DFT results

CsCl-type GdAl [Pm-3m] | r2SCAN meta-GGA | absorption of a small sphere in water (400 to 700 nm): 12 μm²/μm³ | absorption of a small sphere in water (700 to 1350 nm): 3.4 μm²/μm³